First-principles data

Calculations on NbAgAu₃ (space group Cm) with r²SCAN yield a mean atomic volume of 17 Å³/atom.
With LMBJ, we obtain for SrNiO3 (space group P63mc) a CBM effective mass of 2.64 m_e.
With vdW-DF2, we obtain for ZrTiIr (space group Imma) a density of states within about 0.2 eV of the Fermi energy of 0.818 states/eV per atom.
With GGA-PBEsol, we obtain for ordered Ba₀.₂Ca₀.₈O (space group C2/m) (remark: doubtful) a harmonic mean of the directional hole effective masses of 1.007 m_e.